acetic acid adsorbed on amorphous Al2O3 with 7.2 OH per nm², coverage 0.90 per nm², intact by r2SCAN+rVV10 (remark: one small patch, and a learned potential made the glass; the surface is metastable, as it has a lower form) -> shortest bond length between an O atom of the adsorbate and an Al atom of the surface 1.90 angstrom, shortest H-bond length, O-H···O, measured from the adsorbate's H to the acceptor O 1.50 angstrom, largest-magnitude change in O-H bond length on adsorption (signed) 0.085 angstrom, largest-magnitude change in C-O bond length on adsorption (signed) -0.070 angstrom, maximum change in C–C bond length upon adsorption -0.005 angstrom